Compound & System & Method & Remark & Initial-state In 1s binding-energy shift (relative to its element's mean in the defect-free film) [eV] & Initial-state In 1s binding-energy shift (relative to the same atom without the defect) [eV] \\
\hline
amorphous InGaZnO4 & In atom (bonded to 6 O; 3.88 Å from the defect) at interstitial H (charge +1; as a hydroxyl; nearest metals Zn at 2.3 Å, In at 2.5 Å, Zn at 2.6 Å, Ga at 2.6 Å and Zn at 2.8 Å) & r²SCAN & not checked against measurements; a learned potential made the glass; without the cell's charged background, about 0.2 eV higher per unit of positive charge; with the core hole its sign may differ & 0.35 & -0.01 \\
non-crystalline In–Ga–Zn oxide with [In]:[Ga]:[Zn] = 10:1:1 & In atom (bonded to 5 O; 3.69 Å from the defect) at an O vacancy (charge +2; the missing O was bonded to 3 In; nearest metals In at 1.9 Å, In at 2.2 Å, In at 2.6 Å, In at 3.5 Å and In at 3.7 Å) & r²SCAN & not checked against measurements; a learned potential made the glass; the structure isn't a minimum in HSE06; includes a lasting rearrangement of the glass; without the cell's charged background, about 0.2 eV higher per unit of positive charge; with the core hole its sign may differ & 0.18 & 0.00 \\